{"compound": "rhombohedral Al4Ga7As11", "space_group": "R3m, rhombohedral", "method": "a photovoltaic cell's simulation (drift-diffusion, with HSE06's gap and AMSET on r2SCAN's bands)", "cell efficiency under the lamp [%]": 23.2, "fill factor under the lamp [%]": 75, "short-circuit current per watt under the lamp [mA/W]": 474, "open-circuit voltage under the lamp [V]": 0.65}
{"compound": "tetragonal TaLaN2S", "space_group": "P4mm, tetragonal", "system": "light: lamp, lifetime: 1, gap: HSE06, bands: semilocal", "method": "a photovoltaic cell's simulation (drift-diffusion, with HSE06's gap and AMSET on r2SCAN's bands)", "cell efficiency under the lamp [%]": 7.7, "open-circuit voltage under the lamp [V]": 0.50, "short-circuit current per watt under the lamp [mA/W]": 242, "fill factor under the lamp [%]": 63}